Computed values

a film of Ga2AsP(100) [zincblende (110)] on CdO(100) was studied in r2SCAN+rVV10 with HSE06 band edges, where its valence offset (film less substrate) equals 1.59 eV and its conduction offset (film less substrate) equals 2.47 eV. F-43m GaN(110) on Pnma SrSnO3(001) was studied in r2SCAN+rVV10 with HSE06 band edges, where its valence offset (film less substrate) equals 1.54 eV and its conduction offset (film less substrate) equals 0.975 eV.